DFT results

At the HSE06 level, C11H13NO (#4) shows a calculated smallest valence-to-conduction band separation at the same k-point of 4.78 eV and a calculated band gap with SOC of 4.70 eV.
At the HSE06 level, LaCrOS2 (#62) shows a calculated smallest valence-to-conduction band separation at the same k-point of 2.32 eV.
At the HSE06 level, C16H21NOTi (#2) shows a calculated smallest valence-to-conduction band separation at the same k-point of 3.55 eV and a calculated band gap with SOC of 3.54 eV.
At the HSE06 level, NaB3SeO7 (P21/c) shows a calculated smallest valence-to-conduction band separation at the same k-point of 6.12 eV and a calculated band gap with SOC of 6.10 eV.
At the HSE06 level, C12H14I6N2 (P-1) shows a calculated smallest valence-to-conduction band separation at the same k-point of 2.03 eV, a calculated band gap with SOC of 1.69 eV and a calculated SOC-corrected minimum direct gap of 1.78 eV.
According to HSE06, the strontium vanadium oxide SrV6O11 (#9) has a calculated smallest valence-to-conduction band separation at the same k-point of 1.49 eV.
At the HSE06 level, CuZn2Ta2O8 (C2/c) shows a calculated smallest valence-to-conduction band separation at the same k-point of 3.37 eV and a calculated band gap with SOC of 3.37 eV.
According to HSE06, the cesium strontium nickel fluoride Cs3SrNi2F9 (#164) has a calculated smallest valence-to-conduction band separation at the same k-point of 6.44 eV.